Simulation summary

Within DFT (PBEsol), SrAl2ZrO6 (I-42m) is found to have an electron effective mass of 1.26 electron masses.
MgZn5O6 (Cm) (+3.6% uniaxial strain along [001]) was studied in DFT (PBE), where its electron effective mass equals 0.18 electron masses.
Within DFT (r2SCAN), orthorhombic Hf<sub>2</sub>SrCaO<sub>6</sub> (Pmm2, No. 25) (on the lattice of CaSrTi2O6) is found to have an electron effective mass of 0.60 electron masses.
zinc aluminate spinel (Fd-3m, No. 227) was studied in DFT (PBEsol), where its electron effective mass equals 0.33 electron masses.
tetragonal ZnBaNF (P4/nmm, No. 129) was studied in DFT (PBE), where its electron effective mass equals 0.31 electron masses.
A sheet of SnSSe was studied in optB88-vdW, where its electron effective mass equals 0.36 electron masses.
monoclinic AlGa<sub>3</sub>P<sub>3</sub>As (Cm, No. 8) (+1.5% uniaxial strain along [010]) was studied in r²SCAN+rVV10, where its electron effective mass equals 0.35 electron masses.
Cd2HgS3 (P3m1) was studied in DFT (PBE), where its electron effective mass equals 0.05 electron masses.